Calculated properties

Crystal, Symmetry, Theory, Remark, Result
As2Ca2Sb, "P4/mbm, #127", r2SCAN+rVV10, -, R(450 nm) 51 %; R(550 nm) 48 %; R(633 nm) 42 %; R(650 nm) 43 %
LaScNi2Ge2, P-3m1, r2SCAN meta-GGA, -, ρλ figure of merit along the worst transport axis 18.9 ×10⁻¹⁶ Ω m²
Al3MgSc5, "P63/mcm, #193", r2SCAN meta-GGA, "metallic, and in good metals electrons carry most of the heat", B/G ratio 1.34; longitudinal sound velocity vL 6.98 km/s; transverse sound velocity 4.27 km/s; mean sound velocity vm 4.71 km/s; ΘD 509 K; minimal lattice thermal conductivity (k_min) 1.1 W/mK
Ga4O9Sr3, "P-1, #2", r2SCAN meta-GGA, -, bulk modulus (K) 80.2 GPa
Ag2O8Rh3, "C2/m, #12", r2SCAN meta-GGA, -, computed band gap Eg 0.00 eV
AgCa2IrO6, "P1, #1", r2SCAN meta-GGA, -, first-neighbor distance r(Ir–O) 1.89 Å; first-neighbor distance r(Ag–O) 2.13 Å; first-neighbor distance r(Ca–O) 2.24 Å
AgCu2In2MgY3, "Amm2, #38", r2SCAN meta-GGA, -, occupation n_5s per In atom 1.2; occupied In 5s band centre relative to EF -5.87 eV; occupation n_5p per In atom 2.7; occupied In 5p band centre relative to EF -2.30 eV
Cu6CrO8, Fm-3m, r2SCAN+U, -, energy above hull (E_hull) 96 meV per atom; mass density 5.11 g/cm³
BaBi2Mg2, "I4/mmm, #139", r2SCAN+rVV10 shifted to the HSE06 gap, -, "n⊥c (λ = 589 nm) 4.14; n (E ∥ c, λ = 589 nm) 6.59"
F6Hg2Mg2S, "Fd-3m, #227", r2SCAN meta-GGA, -, mean atomic volume 13.9 Å³/atom
Co4Ge2ScSn4, "I-42m, #121", r2SCAN meta-GGA, -, formation energy per atom -0.13 eV per atom
Pd5AgAl6, P2/m, r2SCAN meta-GGA, -, R(450 nm) 40 %; R(550 nm) 18 %; R(633 nm) 82 %; R(650 nm) 86 %